a-InGaZnO₄ cooled at a rate of 3 × 10¹² K/s, O atom (bonded to 2 In and 1 Ga; 3.09 Å from the defect) at an O vacancy holding one H (charge +1; as H on metal; the missing O was bonded to 3 Ga; nearest metals Ga at 1.6 Å, Ga at 2.1 Å, Ga at 2.7 Å, Ga at 2.8 Å and In at 3.3 Å) by HSE06 on r2SCAN geometries (remark: such values missed their lab check; a learned potential made the glass; includes a lasting rearrangement of the glass) -> ¹⁷O quadrupolar coupling constant C_Q -5.95 MHz